compound  case  functional  remark  Q_Bader of Ru (ground state) [e]  Q_Bader of Ru (final state, incl. core-hole charge) [e]
O(2×2)/Ru(0001) surface with hcp-site O at 1/4 ML coverage  surface Ru atom (bonded to 9 Ru, and to Cl of the adsorbate; 1.2 Å below the adsorbate-free surface's top heavy atom) beside intact adsorbed BCl3, areal coverage of 0.99 per square nanometer  r2SCAN on r2SCAN+rVV10 geometries  at best metastable, as a reacted form is lower  0.10  -0.19